Simulation summary

Q: What does DFT (PBEsol) give for tetragonal Cd₆STe₅ in P4̄m2, no. 115?
A: The average volume per atom is 32.6 Å³/atom.

Q: What does DFT-LDA give for tetragonal GaNbO₄ in P4̄m2, no. 115?
A: The hole effective mass (harmonic mean over directions) is 1.101 mₑ.

Q: What does DFT (PBEsol) give for tetragonal K₃ZnH₅ in I4/mcm, no. 140 ((001) in-plane biaxial strain of +1.5%)?
A: The out-of-plane strain normal to (001) is -0.935 %.

Task: estimate the DFT (PBE) result for tetragonal ordered Si₀.₅Ge₀.₅ in I4̄m2, no. 119.
Answer: N(E) within ~0.2 eV of EF 0.360 states/eV per atom

Task: estimate the DFT (PBEsol) result for trigonal ordered BaAl₀.₂₅Ga₀.₇₅SiH in P3m1, no. 156.
Answer: softest optical mode frequency at q = 0 (negative if unstable) 83.40 1/cm

Task: estimate the DFT (PBE) result for trigonal BaAg₂S₂ in P3̄m1, no. 164.
Answer: formation energy per atom -0.89 eV/atom

Q: What does PBE+rVV10L give for hexagonal SbSe in P6₃/mmc, no. 194?
A: The formation energy per atom is -0.03 eV/atom.

Q: What does GW (G₀W₀@PBE) give for zinc-blende CdS ((110) in-plane biaxial strain of -0.75%)?
A: The computed minimum direct band gap is 1.923 eV.
When unstrained CdS (sphalerite, F-43m) is measured, the band gap is 2.42 eV (298 K).